B2H10In2N2O18P4 (P-1, no. 2) by r²SCAN => ω_LO,max 3623 cm⁻¹
CdCuF4 (I4/mcm, no. 140) by r2SCAN and HSE06 => ω_LO,max 557 cm⁻¹
B3Ba3O9Y (R-3, no. 148) by r²SCAN => ω_LO,max 1315 cm⁻¹
Ag2O7Ru2 (C2/m, no. 12) by r2SCAN and HSE06 => ω_LO,max 866 cm⁻¹
FeGe2LaO7 (P2_1/c, no. 14) by r2SCAN+U and HSE06 => ω_LO,max 879 cm⁻¹
H3O9P3Sc2 (P6_3/m, no. 176) by r²SCAN => ω_LO,max 2502 cm⁻¹
potassium 5-azidotetrazolate (P2_1/c, no. 14) by r²SCAN => ω_LO,max 2276 cm⁻¹
O6PdSe2Sr (C2/c, no. 15) by r²SCAN => ω_LO,max 862 cm⁻¹
BaLa2S4 (Pnma, no. 62) by r2SCAN and r2SCAN+rVV10 => ω_LO,max 311 cm⁻¹
O4RuSr (I4_1/amd, no. 141) by r2SCAN and HSE06 => ω_LO,max 874 cm⁻¹
AlMoO3 (P2_1/m, no. 11) by r2SCAN+U and HSE06 => ω_LO,max 915 cm⁻¹
AsCa4OSb (I4mm, no. 107) by r²SCAN => ω_LO,max 422 cm⁻¹